Computed values

At the r²SCAN+U shifted to the HSE06 gap level, SrCo2F6 (P-31m) shows a threshold energy for direct absorption of 1 per micrometer of 5.14 eV, a calculated absorption onset relative to the band gap of 0.06 eV, a threshold energy for direct absorption of 10 per micrometer of 7.97 eV, an α at 589 nm (direct transitions only) of 0.00 per μm and an ideal solar cell efficiency for a 0.5 μm thick absorber with direct absorption only of 0.0 %.
According to DFT (r2SCAN), SrCo2Al5 (Immm) has a Co 3d orbital occupancy per atom of 8.1, a normalized first moment of the occupied Co 3d projected density of states about EF of -1.60 eV, an Al 3p orbital occupancy per atom of 2.3 and a normalized first moment of the occupied Al 3p projected density of states about EF of -3.08 eV.
At the DFT (r2SCAN) level, A15 vanadium-gallium shows an elastic stiffness constant C11 of 232 GPa, an elastic stiffness constant C12 of 88.1 GPa and an elastic stiffness constant C44 of 64.2 GPa.
In the lab, SnHgK2Se4 (tetragonal) shows a density of 5.237 g/cm³ (X-ray density). At the r²SCAN+rVV10 level, SnHgK2Se4 (I-42m, #121) shows a rigidity modulus of 15.2 GPa, a modulus of elasticity of 38.0 GPa, a Poisson ratio of 0.25, a ρ_calc of 5.28 g cm⁻³, a bulk modulus of 25.5 GPa and an A^U of 0.47.
According to DFT (r2SCAN), Ti6MnIn2 (P-62m) has an elastic stiffness constant C11 of 169 GPa, an elastic stiffness constant C12 of 75.9 GPa, an elastic stiffness constant C13 of 57.4 GPa, an elastic stiffness constant C33 of 170 GPa and an elastic stiffness constant C44 of 60.0 GPa.
At the r²SCAN+rVV10 level, Ba4TiP4 (P-43n) shows an elastic stiffness constant C11 of 81.0 GPa, an elastic stiffness constant C12 of 27.5 GPa and an elastic stiffness constant C44 of 16.3 GPa.
At the DFT (r2SCAN) level, Au3V (P4/mmm, #123) shows a C_abs/V of a small sphere in water (400–700 nm) of 15 μm²/μm³ and a C_abs/V of a small sphere in water (700–1350 nm) of 4.6 μm²/μm³.
At the r²SCAN shifted to the HSE06 gap level, TlAl(SO4)2 (anhydrous thallium alum) (P-3m1, #164) shows a threshold energy for direct absorption of 1 per micrometer of 7.41 eV, a calculated absorption onset relative to the band gap of 0.74 eV, a threshold energy for direct absorption of 10 per micrometer of 7.55 eV, an α at 589 nm (direct transitions only) of 0.00 per μm and an ideal solar cell efficiency for a 0.5 μm thick absorber with direct absorption only of 0.0 %.